Simulation summary

[DFT-r2SCAN] orthorhombic SrCaAgSi3 [Fmmm]: elastic constant C11 = 173 GPa, elastic constant C12 = 22.7 GPa, elastic constant C13 = 43.7 GPa, elastic constant C22 = 96.0 GPa, elastic constant C23 = 20.0 GPa, elastic constant C33 = 175 GPa
[DFT-r2SCAN] LaMg2Ga6 [P6/mmm]: ε_1 at 633 nm = 3.6, ε″(633 nm) = 28
[DFT-r2SCAN] Nb4FeRu5 [C2/m]: E_f = -0.2 eV per atom
[DFT-r2SCAN] orthorhombic V2Ga [Cmcm]: E_f = -0.2 eV per atom